Within transition-state theory on optB88-vdW//r2SCAN+rVV10, the reaction SiC4H11* → C4H9* + SiH* + H* at a full inhibitor layer of butylsilane (bound by SiH3(nBu) → SiC4H11* + ½ H2; 6.1 per nm²) on clean Cu(111) (simulation cell cross-section 1.48 nm²) (remark: r2SCAN+rVV10 missed its lab check on layers' densities and losses; a higher saddle may lie on the way; a surface atom is also pulled from its site; other bonds change too; the product can fall back, so it assumes a further step that takes 1 s; the products may lie far above their lowest places; with estimated vibrations) is found to have a log10 of the net turnover frequency in s⁻¹ at 150 °C, neglecting competing reactions of -19.3, a log10 of the net turnover frequency in s⁻¹ at 250 °C, neglecting competing reactions of -15.7, a log10 of the net turnover frequency in s⁻¹ at 350 °C, neglecting competing reactions of -13.3 and a log10 of the net turnover frequency in s⁻¹ at 450 °C, neglecting competing reactions of -11.6. H2 adsorbed on a full inhibitor layer of trimethoxy(phenyl)silane (bound by SiPh(OMe)3 + H* → SiC8H11O2* + CH4O; 1.8 per nm²) on OH-terminated amorphous Al2O3 (7.2 OH nm⁻²) (simulation cell cross-section 1.11 nm²) was studied in HSE06-D3(BJ)//r2SCAN+rVV10 (remark: r2SCAN+rVV10 missed its lab check on layers' densities and losses; one patch of a glass that a learned potential made; the slab has a lower form), where its adsorption energy for molecular (undissociated) adsorption, negative if favourable equals -0.10 eV. Within transition-state theory on rev-vdW-DF2//r2SCAN+rVV10, bis(acetylacetonato)dioxomolybdenum adsorbed on a full inhibitor layer of aniline (bound by aniline → C6H6N* + ½ H2; 4.5 per nm²) on clean TiN (100) facet (1.78 nm² supercell, gas pressure 10 Pa) (remark: not checked against measurements; its electronic state is in doubt; with estimated vibrations) is found to have a log10 of the fractional coverage of physisorbed or chemisorbed intact molecules in equilibrium with the gas at 250 °C, not counting reactions of -9.9. The reaction Co(CO)3(NO) → Co(CO)2(NO)* + CO* on bare Co(0001) (0.84 nm² cell) was studied in RPBE//r2SCAN+rVV10 (remark: not checked against measurements), where its reaction energy with the products still adsorbed, referenced to the separated reactants equals -0.64 eV. Within r2SCAN+rVV10, the reaction N-H* + Hf(NMe2)4 → N-Hf(NMe2)3* + HNMe2 (Hf(NMe2)4 = tetrakis(dimethylamido)hafnium) on aminated monoclinic HfO2(001) surface with 3.8 NH2 and 3.8 OH groups per nm² (all in bridging sites) (simulation cell cross-section 1.06 nm²) (remark: not checked against measurements; the slab has a lower form) is found to have a reaction energy with the products still adsorbed, referenced to the separated reactants of -1.63 eV, a reaction energy from the separated reactants to the separated products of -1.12 eV, an overall reaction energy, separated reactants to separated products (annealed surface) of -1.32 eV and a byproduct desorption energy, E_des of 0.51 eV. Within transition-state theory on rev-vdW-DF2//r2SCAN+rVV10, MoCl5 adsorbed on a full inhibitor layer of phenol (bound by phenol → C6H5O* + ½ H2; 2.7 per nm²) on clean W(110) (1.48 nm² supercell, gas pressure 10 Pa) (remark: not checked against measurements; with estimated vibrations) is found to have a log10 of the fractional coverage of physisorbed or chemisorbed intact molecules in equilibrium with the gas at 400 °C, not counting reactions of -2.7. The reaction [C4H10O3Si]H* + MoCl5 → [C4H10O3Si]MoCl4* + HCl at a full inhibitor layer of butyltrihydroxysilane (bound by Si(nBu)(OH)3 + NH2* → SiC4H11O3* + NH3; 3.4 per nm²) on amorphous Si3N4 with 4.3×10¹⁴ cm⁻² NH2 and 4.3×10¹⁴ cm⁻² NH (1.16 nm² supercell, gas pressure 10 Pa) was studied in transition-state theory on r2SCAN+rVV10 (remark: not checked against measurements; from a constrained structure, not a true saddle; its edge-sharing tetrahedra may be unusually reactive; one patch of a glass that a learned potential made; the slab has a lower form; with estimated vibrations), where its log k_b (base 10, backward reaction, s⁻¹) at 400 °C equals 10.0 and its lg of the reactive collision probability at the surface at 400 °C equals -8.3. Within transition-state theory on rev-vdW-DF2//r2SCAN+rVV10, MoOCl4 adsorbed on bare Ru(10-10) (0.92 nm² cell, gas at 10 Pa) (remark: this method missed its lab check on desorption; a bond of the adsorbed molecule is much longer than in the gas; its electronic state is in doubt; r2SCAN+rVV10's magnetism here may be an artefact) is found to have a log10 of the fractional coverage of physisorbed or chemisorbed intact molecules in equilibrium with the gas at 250 °C, not counting reactions of 0.0. Within optB88-vdW//r2SCAN+rVV10, the reaction Mo(MeCp)(CO)(NO)* + H2 → MoH(MeCp)(CO)(NO)* + H* (with that H on an atom that held the fragment, with further changes of bonds) on amorphous MoO3 with 4.1 OH per nm² (a model of molybdenum's native oxide), carrying the product of Mo(MeCp)(CO)2(NO) → Mo(MeCp)(CO)(NO)* + CO (simulation cell cross-section 1.46 nm²) (remark: not checked against measurements; a spin crossing wasn't calculated; one patch of a glass that a learned potential made; the precursor's own reaction is doubtful) is found to have an activation barrier from the adsorbed state of 1.07 eV and an apparent activation energy relative to the separated reactants of 0.96 eV. The reaction Ru(tmm)(CO)3 → Ru(tmm)(CO)2* + CO (Ru(tmm)(CO)3 = tricarbonyl(trimethylenemethane)ruthenium) on Si-OH/Ge-H-terminated Si0.5Ge0.5(100), every dimer having OH on its Si and H on its Ge, on alternate sides of the row (1.22 nm² supercell, gas pressure 10 Pa) was studied in transition-state theory on rev-vdW-DF2//r2SCAN+rVV10 (remark: this method missed its lab check on sticking probabilities; one random arrangement of the alloy; with estimated vibrations), where its common logarithm of the forward reaction rate coefficient (per second, from the adsorbed state) at 250 °C equals -3.4. The reaction Mo(CO)3(cht·H)* + H2 → Mo(CO)2(cht·H)(H2)* + CO on amorphous WO3 with 4.1 OH per nm² (a model of tungsten's native oxide), carrying the product of O-H* + Mo(cht)(CO)3 → O-Mo(CO)3(cht·H)* (1.46 nm² cell) was studied in rev-vdW-DF2//r2SCAN+rVV10 (remark: not checked against measurements; one patch of a glass that a learned potential made; the precursor's own reaction is doubtful), where its activation barrier from the adsorbed state equals 1.47 eV, its apparent activation energy relative to the separated reactants equals 1.37 eV and its reaction energy from the separated reactants to the separated products equals 0.89 eV. Within optB88-vdW//r2SCAN+rVV10, the reaction Mo(PhEt)2 → C16H19Mo* + H* (by C-H scission, on the surface's metal atoms; Mo(PhEt)2 = bis(ethylbenzene)molybdenum) on distorted bare cubic TaN(100) surface (simulation cell cross-section 1.54 nm²) (remark: r2SCAN+rVV10 missed its lab check on barriers; a higher saddle may lie on the way; a structure isn't fully relaxed; its electronic state is in doubt; the ideal slab's distortion is peculiar to this cell) is found to have an apparent activation energy relative to the separated reactants of -0.90 eV. Tris(acetylacetonato)ruthenium adsorbed on hydroxylated monoclinic ZrO2(-111), with 4.5 bridging OH per nm² (1.33 nm² cell) was studied in r2SCAN+rVV10 (remark: a lower, reacted state exists), where its shortest distance from the molecule's O to the surface's H equals 1.96 Å and its total Bader charge of the adsorbed molecule equals -0.03 e. The reaction Mo(CO)6 → Mo(CO)5* + CO on Si(100)-(2×1), with one NH2 and one H on each dimer, and every NH2 on the same side of the row (1.18 nm² cell) was studied in rev-vdW-DF2//r2SCAN+rVV10 (remark: r2SCAN+rVV10 missed its lab check on barriers), where its activation barrier from the adsorbed state equals 1.30 eV and its apparent activation energy relative to the separated reactants equals 0.89 eV. The reaction O-[C3H9Si]* + NiCp2 → O-Ni(C5H5)* + [C3H9Si]C5H5 (NiCp2 = bis(cyclopentadienyl)nickel) at a full inhibitor layer of (dimethylamino)trimethylsilane (bound by SiMe3(NMe2) + H* → SiC3H9* + C2H7N; 2.8 per nm²), less one molecule per cell, on OH-terminated amorphous SiO2 (4.1 OH nm⁻²) (simulation cell cross-section 1.45 nm²) was studied in HSE06-D3(BJ)//r2SCAN+rVV10 (remark: not checked against measurements; one patch of a glass that a learned potential made; the slab has a lower form), where its reaction energy with the products still adsorbed, referenced to the separated reactants equals 1.67 eV. The initial uptake of hydridodimethylaluminium with no inhibitor on bare Ru(0001) versus amorphous SiO2 with 4.1 OH per nm² (precursor at 10 Pa) was studied in transition-state theory on r2SCAN+rVV10 (no better than guessing on published processes) (remark: this method missed its lab check on sticking probabilities; first steps on ideal surfaces, not a film's selectivity; one patch of a glass that a learned potential made; the slab has a lower form; this approach missed its lab check on selectivity; uptake on Ru(0001) may be too high), where its lg of the substrate-to-substrate uptake rate ratio, Ru(0001) divided by SiO2, T = 150 °C equals 0.0, its lg of the substrate-to-substrate uptake rate ratio, Ru(0001) divided by SiO2, T = 250 °C equals 0.0 and its lg of the substrate-to-substrate uptake rate ratio, Ru(0001) divided by SiO2, T = 350 °C equals 0.0. Bis(cyclopentadienyl)ruthenium adsorbed on clean TiC (100) facet (simulation cell cross-section 1.21 nm²) was studied in r2SCAN+rVV10, where its shortest distance from the molecule's C to the surface's Ti equals 3.15 Å and its total Bader charge of the adsorbed molecule equals -0.01 e.